Bi3Ni4ScO12 (P1) by r²SCAN+U+rVV10 → net spin moment 0.00 Bohr magnetons per atom
CaGa2As2O7 (#155) by r²SCAN+rVV10 → net spin moment 0.00 Bohr magnetons per atom